First-principles data

[HSE06 on r2SCAN+rVV10 geometries] freestanding ZrO2 membrane with (001) faces and 6 cation layers, derived from the polar oIII polymorph (Pca2_1), polar axis ∥ c, 1×2 cell (53 Å²), OH⁻ adsorption on the (+) face and H⁺ adsorption on the (−) face, 2 each per cell (remark: this method missed its lab check; sensitive to the arrangement of H; the k-mesh can miss a band edge): bulk-referenced IP on the positive side of the polarization = 7.49 eV, bulk-based ionization potential (IP) of the negative polar face = 6.48 eV
[r2SCAN+rVV10] freestanding Hf0.5Zr0.5O2 membrane with (011) faces and 8 cation layers, derived from the polar oIII polymorph (Pca2_1), polarization along c, alternating Hf and Zr planes, 1 Cl⁻ adsorbed on the positive surface and as many H⁺ on the negative surface per 37 Å² cell (remark: the same calculation in HSE06 missed its lab check; sensitive to the arrangement of H; the k-mesh can miss a band edge): bulk-referenced IP on the positive side of the polarization = 8.80 eV, bulk-based ionization potential (IP) of the negative polar face = 6.14 eV
[HSE06 on r2SCAN+rVV10 geometries] a free-standing (110) film of 6 cation layers cut from tetragonal (P42/nmc) HfO2, indexed on a 3.6 × 3.6 × 5.2 Å cell, with 2 × (O added as a peroxide) on each face per 26 Å² cell (remark: this method missed its lab check; the k-mesh can miss a band edge): mean bulk-based ionization potential (IP) of the top and bottom surfaces = 9.23 eV